a free-standing (100) film of 8 cation layers cut from polar orthorhombic (Pca21) ZrO2, polar axis c, with 2 × (O replaced by 2 F) on each face per 26 Å² cell
functional: r²SCAN on r²SCAN+rVV10 geometries
remark: not checked against measurements
surface energy σ (mean of both faces, relative to the crystal and free HF and H2O at 0 K): -1.24 J/m^2
relative energy ΔE with the bulk m-phase (P21/c) and isolated HF and H2O at 0 K as reference states: -199.0 meV per cation
E(parent bulk) − E(monoclinic P21/c bulk): 50.0 meV per cation
ΔE_rxn per O exchanged for 2 F (clean-slab reference, HF consumed, H2O formed, negative if favored): -2.210 eV
vacuum-level difference ΔE_vac between the two sides (absolute value): 0.00 eV

a free-standing (-101) film of 8 cation layers cut from monoclinic (P21/c) Hf0.5Zr0.5O2, Hf and Zr in alternate planes, with 1 H2O taken up on each face per 35 Å² cell
functional: r²SCAN on r²SCAN+rVV10 geometries
remark: the same calculation in r2SCAN+rVV10 missed its lab check
surface energy σ (mean of both faces, relative to the crystal and free H2O at 0 K): 0.71 J/m^2
E_ads per H2O on the clean slab (negative if exothermic): -1.797 eV

Co (P63/mmc), (11-24) surface, unreconstructed, vicinal to (0001)
functional: r²SCAN+rVV10 on rescaled PBEsol geometries
remark: not checked against measurements
surface energy σ: 2.98 J/m^2
measured: Co (Fm-3m): mean surface energy 2.282 J/m² (high temperature, near melting point)

free-standing (110) film of 10 cation layers cut from zinc blende (F-43m) ZnO, indexed with a = 4.5 Å, b = 4.5 Å, c = 4.5 Å, no adsorbates
functional: PBEsol on r²SCAN+rVV10 geometries
remark: not checked against measurements
surface energy σ (mean of both faces): 1.04 J/m^2
relative energy (bulk P63mc wurtzite taken as zero): 202.7 meV per cation
energy of the crystal that it was cut from relative to the bulk wurtzite (P63mc) phase: 13.9 meV per cation
vacuum-level difference ΔE_vac between the two sides (absolute value): 0.00 eV

freestanding (010)-oriented HfO2 thin film 6 cation layers thick, cut from the ferroelectric orthorhombic Pca2_1 phase, c-axis polarization, 1 H2O added to each side of the slab, in-plane cell area 26 Å²
functional: r²SCAN+rVV10
remark: this method missed its lab check
surface energy σ (mean of both faces, relative to the crystal and free H2O at 0 K): 1.03 J/m^2
E_ads per H2O on the clean slab (negative if exothermic): -2.136 eV

Mo5Si3 (I4/mcm), (100) surface, outer planes as cut: Mo2Si2/Mo2/Si2/Mo2 at depths of 0.0/0.7/1.6/2.2 Å, axes: 9.7 × 9.7 × 4.9 Å
functional: optB88-vdW//rev-vdW-DF2
remark: not checked against measurements
surface energy σ (at mid-range chemical potentials): 2.96 J/m^2

cubic ruthenium aluminide (RuAl) (Pm-3m, no. 221), (301)-oriented surface, unreconstructed, vicinal to Al-ended (100), lowest-energy edge termination in PBEsol at midway chemical potentials, whose least coordinated atom is Al with 6 neighbours, with 0.5 more Al atoms per period than the crystal and its terraces would have
functional: PBEsol
remark: not checked against measurements
surface energy σ (chemical potentials midway between the pure elements' limits): 1.85 J/m^2

a free-standing (001) film of 6 cation layers cut from β (C2/m) Ga2O3, indexed on a 12.2 × 3.0 × 5.8 Å cell, 2×1 cell, with 1 × (O added as a peroxide) on each face per 37 Å² cell
functional: r²SCAN+rVV10
remark: not checked against measurements
surface energy σ (mean of both faces, relative to the crystal and free O2 at 0 K): 1.71 J/m^2
energy relative to the bulk β (C2/m) phase and free O2 at 0 K: 330.9 meV per cation
energy change on O2 uptake by the bare film to form peroxide, per oxygen atom added (negative if favored): -0.377 eV
vacuum-level difference ΔE_vac between the two sides (absolute value): 0.00 eV
change in ionization potential relative to the bare film (from the bulk VBM, averaged over both surfaces): -1.77 eV

orthorhombic zirconium disilicide (ZrSi2) (Cmcm, no. 63), (021)-oriented surface, outer planes as cut: Zr/Si/Si/Si at depths of 0.0/0.7/1.0/2.0 Å, axes: 3.7 × 14.8 × 3.7 Å
functional: RPBE//rev-vdW-DF2
remark: not checked against measurements
surface energy σ: 2.02 J/m^2

cubic aluminum (Al) (Fm-3m, no. 225), (701)-oriented surface, stepped surface with (100) terraces, unreconstructed
functional: RPBE on rescaled PBEsol geometries
remark: not checked against measurements
surface energy σ: 0.91 J/m^2
measured: Al (Fm-3m): mean surface energy 1.08 J/m² (polycrystal)

NiSi2, (335) surface, fluorite structure, unreconstructed, terrace ending in a whole Si-Ni-Si layer, vicinal to (111), second lowest-energy edge termination in PBEsol at midway chemical potentials, whose least coordinated atom is Si with 5 neighbours, with 1 more Si atom per period than the crystal and its terraces would have
functional: PBEsol
remark: not checked against measurements
surface energy σ (chemical potentials midway between the pure elements' limits): 1.50 J/m^2

unsupported 4-cation-layer slab model of the rutile (P42/mnm) GeO2 (110) surface, both in-plane lattice parameters strained by -2%, bare faces
functional: one-shot HSE06 on r²SCAN+rVV10 orbitals and geometries
remark: not checked against measurements
surface energy σ (mean of both faces, relative to the equally strained crystal): 0.98 J/m^2
energy relative to the bulk rutile (P42/mnm) phase without strain: 306.1 meV per cation
energy of the equally strained crystal that it was cut from relative to the bulk rutile (P42/mnm) phase without strain: 42.8 meV per cation